First-principles data

MgB2O4 in Pbcn; r2SCAN meta-GGA; boron 2p occupation number per atom 1.1; centroid of the occupied B 2p PDOS (E_VBM = 0) -5.10 eV; oxygen 2p occupation number per atom 5.0; centroid of the occupied O 2p PDOS (E_VBM = 0) -3.05 eV